Computed values

* RhPt8Al2(0 0 1) surface in C2/m, #12, 17.7 Å slab: GGA-PBEsol density of electronic states g(E) within roughly 0.2 eV on either side of the Fermi level 0.888 states/eV per atom